Computed values

Q: What does EAM (force field) give for Ni3 Ta1 [Pmmn] (-1% biaxial strain in the (001) plane)?
A: The strain energy is 2.488 meV atom⁻¹ and the direction-averaged in-plane stress σip (positive for tension) is -3.347 GPa.

Task: estimate the CHGNet 0.3.0 (machine-learned potential) result for Ba5Hf4O13 [I4/mmm] (+2% uniaxial strain along [001], other dimensions held).
Answer: strain energy 3.832 meV atom⁻¹ and longitudinal stress in uniaxial tension (+) or compression (−) 3.718 GPa

Q: What does EAM (force field) give for γ′-TiCo3 (+2.4% uniaxial strain along [111])?
A: The strain energy is 5.022 meV atom⁻¹ and the longitudinal stress in uniaxial tension (+) or compression (−) is 5.301 GPa.

Task: estimate the Stillinger-Weber (force field) result for Cd5 Se3 Te4 Zn2 [R3m] (+3.38% shear strain between [1-100] and [11-20]).
Answer: strain energy 2.631 meV atom⁻¹ and shear stress 0.840 GPa

Task: estimate the PET-OMAD-S (machine-learned potential) result for Co1 Rh1 Ru6 Sc8 [Cmmm] (+4.5% uniaxial strain along [010], other dimensions held).
Answer: strain energy 21.93 meV atom⁻¹ and longitudinal stress in uniaxial tension (+) or compression (−) 9.534 GPa

Q: What does DFT (PBEsol) give for Be1 Cu4 Ge2 Se6 Te2 Zn1 [Pm] (+1.6% biaxial strain in the (001) plane)?
A: The strain energy is 4.055 meV atom⁻¹ and the direction-averaged in-plane stress σip (positive for tension) is 1.895 GPa.

Task: estimate the BEEF-vdW result for V3Al [Pm-3n] (+1% biaxial strain in the (001) plane) (remark: doubtful).
Answer: strain energy -1.099 meV atom⁻¹

Task: estimate the PET-OMat-S (machine-learned potential) result for Cl4 Cs1 K2 Tl1 [P2/m] (+1% biaxial strain in the (010) plane).
Answer: strain energy 0.563 meV atom⁻¹ and direction-averaged in-plane stress σip (positive for tension) 0.254 GPa

Q: What does PET-OMat-S (machine-learned potential) give for MoNiCuAl [P4mm] (+1% biaxial strain in the (100) plane)?
A: The strain energy is 1.619 meV atom⁻¹ and the direction-averaged in-plane stress σip (positive for tension) is 2.007 GPa.

Q: What does DFT (r2SCAN) give for FeSi-type CrSi (-1.5% biaxial strain in the (111) plane) (remark: doubtful)?
A: The strain energy is 7.677 meV atom⁻¹.

Q: What does PET-MAD-S 1.6 (machine-learned potential) give for Sn3Pb3C4Ge2 [Pmm2] (-3% uniaxial strain along [100], other dimensions held)?
A: The strain energy is 8.413 meV atom⁻¹ and the longitudinal stress in uniaxial tension (+) or compression (−) is -4.320 GPa.

Task: estimate the DFT (PBEsol) result for La1 P4 Sc1 Y2 [Imma] (-2.25% biaxial strain in the (001) plane).
Answer: strain energy 13.23 meV atom⁻¹ and direction-averaged in-plane stress σip (positive for tension) -4.282 GPa

Task: estimate the MACE-MPA-0 (machine-learned potential) result for ordered Zr0.75Ti0.25O2 [P-43m] (+1.2% biaxial strain in the (001) plane).
Answer: strain energy 3.836 meV atom⁻¹ and direction-averaged in-plane stress σip (positive for tension) 4.469 GPa

Task: estimate the DFT (PBEsol) result for Al4 As2 Cd1 P2 S1 [Pm] (+1.5% biaxial strain in the (001) plane).
Answer: strain energy 4.558 meV atom⁻¹ and direction-averaged in-plane stress σip (positive for tension) 2.224 GPa

Task: estimate the GFN1-xTB (tight binding) result for Pb5STe2Se2 [Imm2] (+1% uniaxial strain along [010]).
Answer: strain energy 2.267 meV atom⁻¹ and longitudinal stress in uniaxial tension (+) or compression (−) 2.642 GPa

Task: estimate the SevenNet-0 (machine-learned potential) result for C1 Mo1 N1 Ta1 [P3m1] (-0.5% biaxial strain in the (0001) plane).
Answer: strain energy 0.749 meV atom⁻¹ and direction-averaged in-plane stress σip (positive for tension) -2.248 GPa

Q: What does PET-OMat-S (machine-learned potential) give for Ge3 Se5 Sn3 Te1 [P4mm] (+0.8% biaxial strain in the (001) plane)?
A: The strain energy is 1.302 meV atom⁻¹ and the direction-averaged in-plane stress σip (positive for tension) is 0.957 GPa.

Q: What does PET-OMAD-S+D3(BJ) (machine-learned potential) give for ordered Cd0.25Hg0.75S [R3m] (+2.4% uniaxial strain along [1-100])?
A: The strain energy is 1.786 meV atom⁻¹ and the longitudinal stress in uniaxial tension (+) or compression (−) is 0.996 GPa.

Q: What does DFT (r2SCAN) give for Ag3 Cu1 La1 Si2 [Amm2] (+3% biaxial strain in the (001) plane) (remark: doubtful)?
A: The strain energy is 10.99 meV atom⁻¹.

Q: What does MACE-MPA-0 (machine-learned potential) give for Cu1 Fe1 O2 [C2/m] (+2.4% biaxial strain in the (001) plane, other dimensions held) (remark: doubtful)?
A: The strain energy is 10.99 meV atom⁻¹ and the direction-averaged in-plane stress σip (positive for tension) is 5.787 GPa.

Q: What does CHGNet 0.3.0 (machine-learned potential) give for B1 MgTe (-0.5% uniaxial strain along [001])?
A: The strain energy is 0.071 meV atom⁻¹ and the longitudinal stress in uniaxial tension (+) or compression (−) is -0.164 GPa.

Q: What does DFT (r2SCAN) give for Mg3 Nb6 O11 [P-3m1] (-2.25% biaxial strain in the (0001) plane, other dimensions held)?
A: The strain energy is 19.57 meV atom⁻¹ and the direction-averaged in-plane stress σip (positive for tension) is -11.87 GPa.

Q: What does PET-OMAD-S (machine-learned potential) give for Ge1 Ni1 V1 [P-6m2] (+1.5% shear strain between [0001] and [1-100])?
A: The strain energy is 0.748 meV atom⁻¹ and the shear stress is 1.292 GPa.

Q: What does DFT (r2SCAN) give for Ag1 B2 Li1 S4 [I-4] (+1.12% shear strain between [110] and [001])?
A: The strain energy is 0.245 meV atom⁻¹ and the shear stress is 0.501 GPa.